DFT results

[GGA-PBE] Ca2CoNi2Ge2 in Pmma: average volume per atom = 18.1 Å^3/atom
[r2SCAN meta-GGA] InAl2P3 in P3m1: average volume per atom = 22.1 Å^3/atom